Simulation summary

gaseous NbBr3, name: niobium tribromide by CCSD(T)//ωB97X-D3(BJ) (remark: not checked against measurements) -> IE_v 7.85 eV, adiabatic ionization energy 7.72 eV, E(neutral) − E(anion) with both at the neutral equilibrium geometry 2.02 eV, adiabatic electron affinity (EA_a) 2.32 eV, vertical photodetachment energy of the anion 2.53 eV
gaseous ZrH3(SH), name: trihydrido(sulfanyl)zirconium by B2GP-PLYP-D3(BJ)//ωB97X-D3(BJ) (remark: not checked against measurements) -> IE_v 10.39 eV, IE_ad (rearranged cation structure) 8.05 eV, E(neutral) − E(anion) with both at the neutral equilibrium geometry 0.66 eV, adiabatic electron affinity (EA_a) 1.10 eV, vertical photodetachment energy of the anion 1.29 eV
gaseous HfCl3(NEt2), name: trichloro(diethylamido)hafnium by PBE0-D3(BJ)//ωB97X-D3(BJ) (remark: not checked against measurements) -> IE_v 8.77 eV, adiabatic ionization energy 8.19 eV, adiabatic electron affinity (EA_a) 0.62 eV, vertical photodetachment energy of the anion 1.58 eV
gaseous Cd(OH), name: hydroxocadmium by B2GP-PLYP-D3(BJ)//ωB97X-D3(BJ) (remark: not checked against measurements) -> IE_v 8.40 eV, adiabatic ionization energy 8.36 eV, E(neutral) − E(anion) with both at the neutral equilibrium geometry 1.62 eV, adiabatic electron affinity (EA_a) 1.76 eV, vertical photodetachment energy of the anion 1.89 eV
gaseous GeH2(OMe2), name: (dimethyl ether)dihydridogermanium by r2SCAN-D4//ωB97X-D3(BJ) (remark: not checked against measurements) -> IE_v 7.98 eV, adiabatic ionization energy 7.25 eV, EA_ad (anion is a loosely bound fragment complex) 0.75 eV, anion vertical detachment energy (anion consists of loosely bound fragments) 1.50 eV
gaseous V(SH)3, name: tris(sulfanyl)vanadium by r2SCAN-D4//ωB97X-D3(BJ) (remark: not checked against measurements) -> IE_v 8.35 eV, adiabatic ionization energy 7.94 eV, E(neutral) − E(anion) with both at the neutral equilibrium geometry 1.75 eV, adiabatic electron affinity (EA_a) 2.14 eV, vertical photodetachment energy of the anion 2.56 eV
gaseous SiF4(NHMe2), name: (dimethylamine)tetrafluorosilicon by r2SCAN-D4//ωB97X-D3(BJ) (remark: not checked against measurements) -> IE_v 11.14 eV, adiabatic IE to a weakly bound cationic complex of fragments 8.29 eV
gaseous IrS2, name: iridium disulfide by r2SCAN-D4//ωB97X-D3(BJ) (remark: not checked against measurements) -> IE_v 8.93 eV, adiabatic electron affinity (EA_a) 2.88 eV, vertical photodetachment energy of the anion 2.97 eV
gaseous CrCp2, name: bis(cyclopentadienyl)chromium by ωB97M-V//ωB97X-D3(BJ) -> IE_v 5.48 eV, adiabatic ionization energy 5.43 eV
gaseous GaF(OH)2, name: fluorodihydroxogallium by ωB97M-V//ωB97X-D3(BJ) (remark: not checked against measurements) -> IE_v 12.16 eV, adiabatic ionization energy 11.34 eV, E(neutral) − E(anion) with both at the neutral equilibrium geometry 0.00 eV, adiabatic electron affinity (EA_a) 0.94 eV, vertical photodetachment energy of the anion 2.35 eV
gaseous Rh(OMe)3, name: trimethoxorhodium by CCSD(T)//ωB97X-D3(BJ) (remark: not checked against measurements) -> IE_v 8.51 eV, adiabatic ionization energy 8.06 eV, E(neutral) − E(anion) with both at the neutral equilibrium geometry 0.67 eV, adiabatic electron affinity (EA_a) 1.80 eV, vertical photodetachment energy of the anion 2.67 eV
gaseous SiHBr, name: bromosilylene by r2SCAN-D4//ωB97X-D3(BJ) (remark: this method's mean absolute error is over its lab check's limit) -> IE_v 9.07 eV